Computed values

formula; theory; remark; Schottky barrier height for holes [eV]
interface between crystalline Zr3WN4 and a-HfO2, with 2 interfacial O atoms per nm²; r2SCAN with HSE06 band edges; "a learned potential made the glass; doubtful"; 4.147
Pt3Zr on amorphous ZrO2; r2SCAN with HSE06 band edges; "a learned potential made the glass; doubtful"; 3.358